Computed values

stack of 7 WSe₂ monolayers arranged as AbA BcB CaC AbA BcB CaC AbA, stacking notation starts at the bottom, capitals mark anions by rev-vdW-DF2 with spin-orbit coupling (remark: not checked against measurements) → mean electrostatic potential at layer 2's atoms minus layer 1's (from the bottom) -42.7 mV, mean electrostatic potential at layer 3's atoms minus layer 2's (from the bottom) -53.4 mV, mean electrostatic potential at layer 4's atoms minus layer 3's (from the bottom) -53.6 mV, mean electrostatic potential at layer 5's atoms minus layer 4's (from the bottom) -53.7 mV, mean electrostatic potential at layer 6's atoms minus layer 5's (from the bottom) -53.7 mV, mean electrostatic potential at layer 7's atoms minus layer 6's (from the bottom) -61.9 mV